Simulation summary

r2SCAN gives Ta4GaTeSe3S4 (R3m, no. 160) (remark: doubtful: the cell and its end members may not have kept one structure) an energy of mixing ΔE_mix (reference states: Ta4GaTe4S4 and Ta4GaSe4S4, both in space group F-43m) of 3.572 meV atom⁻¹.

rev-vdW-DF2 predicts that Mo incorporated on the Ta sublattice in TaS2 (tantalum(IV) sulfide) (R-3m, no. 166) (1/8 substitution) has a N(E) within ~0.4 eV of E_F of 0.488 states/eV per atom.

vdW-DF-C09 gives La substituting for Y in YFeSi (P4/nmm) (1 in 8) a N(E) within ~0.4 eV of E_F of 0.869 states/eV per atom.

r²SCAN+SOC gives the (11-20) LaYBiTe surface (R3m, no. 160) (6.7 Å thick) a work function Φ of 3.19 eV.

PBEsol predicts that Pt incorporated on the Ni sublattice (6-fold site) in Ni2AuSe3 (P-3m1, no. 164) (1/12 substitution) has a N(E) within ~0.4 eV of E_F of 0.379 states/eV per atom.

PBEsol predicts that the (100) SrLa4Te5 surface (I4/mmm, no. 139) (4.5 Å thick) has a surface energy γ of 0.77 J/m^2.

PBEsol predicts that Pd2NiTe6 (P-31m, no. 162) has a N(E) within ~0.4 eV of E_F of 0.493 states/eV per atom.

PBEsol gives the (110) surface of KTlCl2 (Fm-3m) (5.3 Å film) a CBM depth below vacuum of 1.71 eV.

LDA predicts that Cs2PdTe2 (Immm, no. 71) has a theoretical band gap E_g of 0.70 eV.

WC gives the (110) surface of Y3Cu2Zn4 (C2/m) (7.9 Å film) (remark: doubtful: it includes the strain energy of another functional's geometry) a surface energy γ of 1.39 J/m^2.

r²SCAN+D3(BJ)-ATM+SOC predicts that a neutral Y-on-Ir antisite in Y2Ir3Ga (P63/mmc) (36-atom cell, from the pure elements) (remark: doubtful: it includes the strain energy of another functional's geometry) has an E_f of 2.32 eV.

HSE06 predicts that Rb incorporated on the K sublattice in K2LiNiF6 (Fm-3m, no. 225) (1/6 substitution) has a net spin magnetic moment per cell of 3 μB and a maximum site-projected spin moment of 0.865 μB.